At the MACE-MPA-0 (machine-learned potential) level, MoNbTa$_{4}$ (C2/m, #12) (lattice parameters set to NbW$_{4}$Mo values) shows a K$_{0}$ of 363 GPa.
According to LDA, Sc3CoAg2 (Cmmm) (+2.4% biaxial strain in the (001) plane) has a computed bandgap energy of 0.0 eV.